## In2GeSe (I-42d)
r²SCAN+rVV10 results
average atomic basin volume of indium from Bader analysis: 25.4 Å³
average atomic basin volume of germanium from Bader analysis: 30.4 Å³
average atomic basin volume of selenium from Bader analysis: 35.4 Å³

## PdPt3Ga (Cmcm)
r²SCAN results
average atomic basin volume of palladium from Bader analysis: 14.2 Å³
average atomic basin volume of platinum from Bader analysis: 16.6 Å³
average atomic basin volume of gallium from Bader analysis: 10.6 Å³